DFT results

rhombohedral In₅N₂P₃(112̄0) slab (R3m, no. 160), slab thickness = 7.8 Å by r2SCAN+D3(BJ) → electron affinity (EA) 4.50 eV
Al₃P₂As, thin (100)-oriented layer, parent-cubic {110} orientation, thickness of about 8 Å, with replacement of the outermost arsenic by antimony by optB86b-vdW → ionization energy 5.63 eV